Calculated properties

| Crystal | Symmetry | Case | Theory | Work function [eV] |
|---|---|---|---|---|
| monoclinic BiPb | P21/m | (010) surface plane, 4.5-Å-thick slab | DFT (PBEsol) | 3.8 |